DFT results

compound; space group; system; theory; remark; result
wurtzite AlN; P63mc; Si on Al's site next to a vacancy of Al, net spin 2 μB at charge +2 and 3 μB at charge +1, in a metastable form at charge +2; DD-r²SCAN; "may be a broken-symmetry spin state; the spin is unsure; the pair isn't bound at some charges; such values missed their lab check"; "relaxation energy (charge +2, from the geometry of charge +1) 0.86 eV; Huang Rhys factor (charge +2, from the geometry of charge +1) 13; effective phonon energy (charge +2, along the +2/+1 configuration coordinate) 59 meV; relaxation energy (charge +1, from the geometry of charge +2) 0.76 eV; Huang Rhys factor (charge +1, from the geometry of charge +2) 11; effective phonon energy (charge +1, along the +2/+1 configuration coordinate) 60 meV"
baddeleyite-type hafnium dioxide; -; complex of a calcium atom occupying a hafnium lattice site and hydrogen at an interstitial site, net spin 1 μB at charge +2 and 0 μB at charge +1; DFT (r2SCAN); "the same atoms are lower as another defect; one charge would lose its carrier to a band; from an extrapolated curve; such values missed their lab check"; "relaxation energy (charge +2, from the geometry of charge +1) 0.84 eV; Huang Rhys factor (charge +2, from the geometry of charge +1) 28"